According to r2SCAN+rVV10 with HSE06 band edges, the MgF2 (100)/La3TaO7 (001) heterojunction has a valence band offset of MgF2 with respect to La3TaO7 of -3.38 eV and a conduction band offset of MgF2 with respect to La3TaO7 of 1.32 eV. According to r2SCAN with HSE06 band edges, NbCrN on c-BN(001) (remark: this method failed its lab check) has an Ec − EF at the interface of 4.14 eV and an EF − Ev at the interface of 1.64 eV. According to r2SCAN+rVV10 with HSE06 band edges, ZrGe2 (021)/RbLaSe2 (0001) (remark: this method failed a lab check: a barrier's change between two metals on one substrate) has an Ec − EF at the interface of 2.72 eV and an EF − Ev at the interface of 0.15 eV. According to r2SCAN+rVV10 with HSE06 band edges, P41212 TeO2(110) on P42/mnm RuIn3(100) has a valence band offset of TeO2 with respect to RuIn3 of -2.52 eV and a conduction band offset of TeO2 with respect to RuIn3 of 1.05 eV. At the r²SCAN level, Ga in place of Si at the interface of NiSi2(111) on Si(111), type A (0.49×10¹⁴ per cm²) (remark: an idealized interface; this method failed its lab check) shows an interface segregation energy E_seg with respect to bulk Si of -0.65 eV, an energy to transfer the dopant from the NiSi2 interior to the interface of 0.42 eV and a change in n-type Schottky barrier height (doped − undoped) of 0.02 eV. At the r2SCAN+rVV10 level, the CoPt (001)/ZrS (001) interface shows a W_sep of 2.66 J m-2, a minimum interfacial distance of 2.76 Å and a work function difference (CoPt minus ZrS) of 1.93 eV. At the r2SCAN with HSE06 band edges level, crystalline HfC on amorphous Al2O3 with 2 O/nm² between them (remark: a learned potential made the glass; doubtful) shows an EF − Ev at the interface of 2.565 eV. At the r2SCAN+rVV10 level, the Ti2AlC (0001)/Cu2CdSiTe4 (103) interface shows a minimum interfacial distance of 2.47 Å and an interface dipole potential of 0.14 eV. According to HSE06+SOC, GaSb/In0.25Al0.375Ga0.375Sb, strained to GaSb (001) has a conduction band offset of In0.25Al0.375Ga0.375Sb with respect to GaSb of 0.267 eV, a valence band offset of GaSb with respect to In0.25Al0.375Ga0.375Sb of 0.076 eV, a calculated band gap of GaSb of 0.589 eV and a calculated band gap of In0.25Al0.375Ga0.375Sb of 0.932 eV. According to r2SCAN+rVV10, Pnma PtSi(011) on I4/mcm TlInSe2(110) has a minimum interfacial distance of 2.41 Å and an interface dipole potential of 1.42 eV. At the r2SCAN+rVV10 with HSE06 band edges level, NbGe2 (10-10)/Sc2Te3 (001) (remark: this method failed a lab check: a barrier's change between two metals on one substrate) shows an Ec − EF at the interface of 0.17 eV and an EF − Ev at the interface of 0.15 eV. According to r2SCAN+rVV10, PdSe2 on WSeS has an interlayer adhesion energy of 15.79 meV Å⁻², an interfacial distance of 3.308 Å and an interface dipole energy of -0.008 eV.